Computed values

We ran transition-state theory on r2SCAN+rVV10 (no better than guessing on published processes) on the initial uptake of (diisopropylamino)silane after the inhibitor aniline (100 Pa; a layer with a one-molecule gap in each cell wherever it stays) on bare Cu(111) surface versus a methylated amorphous SiO2 surface used to model SiOCH, with 2.8 Si-CH3 and 1.4 OH per nm² (p_precursor = 10 Pa) (remark: this method missed its lab check on sticking probabilities; first steps on ideal surfaces, not a film's selectivity; one patch of a glass that a learned potential made; the slab may have a lower form; this approach missed its lab check on selectivity; uptake on Cu(111) is rough; uptake on SiOCH is rough) and found that its log10[uptake rate on Cu(111) / uptake rate on SiOCH] at 150 °C is -18.0, its log10[uptake rate on Cu(111) / uptake rate on SiOCH] at 250 °C is -14.3 and its log10[uptake rate on Cu(111) / uptake rate on SiOCH] at 350 °C is 4.6.